First-principles data

Q: What does MACE-MPA-0 (machine-learned potential) give for CrSn$_{4}$ (Im$\bar{3}$m) (in the CrAl$_{4}$ lattice)?
A: The lowest optical phonon at the zone centre (negative if imaginary) is -62.26 cm⁻¹.